Simulation summary

a freestanding (0001)-oriented α-Al2O3 (corundum structure, R-3c) film 7 cation layers thick (indexed on a 4.8 × 4.8 × 13.0 Å cell, 2×2 cell, bare, doped with 1 Y for Al per 78 Å² cell, dopants in the second cation layer) was studied in PBEsol on r2SCAN+rVV10 geometries (remark: not checked against measurements), where its solution energy (taking up bixbyite Y2O3 and giving off corundum) equals 2.445 eV per Y and its change in vacuum-level offset upon doping (face nearer the dopants minus far face) equals -0.18 eV. a free-standing (101) film of 6 cation layers cut from tetragonal (P42/nmc) HfO2 (indexed on a 3.6 × 3.6 × 5.2 Å cell, 1×2 cell, bare, doped with 2 Y for Hf and 1 O vacancy per 89 Å² cell, dopants in the middle layers) was studied in LDA on r2SCAN+rVV10 geometries (remark: not checked against measurements; the doped film is only metastable), where its ΔE_sol (host + bixbyite Y2O3 → doped host + monoclinic HfO2) equals -0.065 eV per Y and its magnitude of the dopant-induced change in the vacuum potential step across the slab equals 0.18 eV. Within r2SCAN+rVV10, a substrate-free ZrO2 film with a thickness of 6 cation layers, cut parallel to the (100) plane of the polar Pca21 crystal (polar axis: c, supercell: 1×2 (51 Å²), surfaces: bare, defects per supercell: 2 Y_Zr + 1 V_O, dopant position: second cation layer) (remark: not checked against measurements; the doped film is only metastable) is found to have a ΔE_sol (host + bixbyite Y2O3 → doped host + monoclinic ZrO2) of 0.520 eV per Y and a change in vacuum-level offset upon doping (face nearer the dopants minus far face) of -0.40 eV. a free-standing (001) film of 6 cation layers cut from polar orthorhombic (Pca21) Hf0.5Zr0.5O2 (polar axis c, Hf and Zr in alternate planes, 1×2 cell, with 2 × (OH⁻ added on the positive face and H⁺ added on the negative face), doped with 2 Y for Hf and 1 O vacancy per 53 Å² cell, dopants in the middle layers) was studied in r2SCAN on r2SCAN+rVV10 geometries (remark: not checked against measurements; the doped film is only metastable; includes a lasting rearrangement of the host), where its ΔE_sol (host + bixbyite Y2O3 → doped host + monoclinic HfO2) equals 0.013 eV per Y.